r²SCAN+rVV10 predicts that a free-standing (011) film of 8 cation layers cut from polar orthorhombic (Pca21) ZrO2 (polar axis c, at -3% biaxial strain, with 1 × (OH⁻ added on the positive face and H⁺ added on the negative face) per 36 Å² cell) (remark: not checked against measurements; it may have no barrier to the lower form; only metastable) has a mean cation q_Bader (cation layer 1 from the +P face) of 2.63 e, a mean cation q_Bader (cation layer 2 from the +P face) of 2.65 e, a mean cation q_Bader (cation layer 3 from the +P face) of 2.67 e, a mean cation q_Bader (cation layer 4 from the +P face) of 2.66 e, a mean cation q_Bader (cation layer 5 from the +P face) of 2.68 e and a mean cation q_Bader (cation layer 6 from the +P face) of 2.69 e.
r²SCAN+rVV10 predicts that an isolated slab with 6 metal-atom layers built from bulk antipolar Pbca Hf0.5Zr0.5O2 in the (001) orientation (Miller indices referred to a 10.0 × 5.2 × 5.1 Å cell, alternating Hf and Zr planes, clean surface) (remark: not checked against measurements) has a mean cation q_Bader (cation layer 1 from the surface, two-face average) of 2.58 e, a mean cation q_Bader (cation layer 2 from the surface, two-face average) of 2.67 e and a mean cation q_Bader (cation layer 3 from the surface, two-face average) of 2.67 e.
r²SCAN+rVV10 gives a free-standing (100) film of 6 cation layers cut from polar orthorhombic (Pca21) HfO2 (polar axis c, with 2 × (O replaced by 2 F) on each face per 25 Å² cell) (remark: not checked against measurements) a mean cation q_Bader (cation layer 1 from the surface, two-face average) of 2.74 e, a mean cation q_Bader (cation layer 2 from the surface, two-face average) of 2.66 e and a mean cation q_Bader (cation layer 3 from the surface, two-face average) of 2.66 e.
r²SCAN+rVV10 predicts that a free-standing (001) film of 6 cation layers cut from θ (C2/m) Al2O3 (indexed on a 11.8 × 2.9 × 5.6 Å cell, 2×1 cell, with 1 × (O replaced by 2 F) on each face per 34 Å² cell) (remark: not checked against measurements) has a mean cation q_Bader (cation layer 1 from the surface, two-face average) of 2.51 e, a mean cation q_Bader (cation layer 2 from the surface, two-face average) of 2.50 e and a mean cation q_Bader (cation layer 3 from the surface, two-face average) of 2.50 e.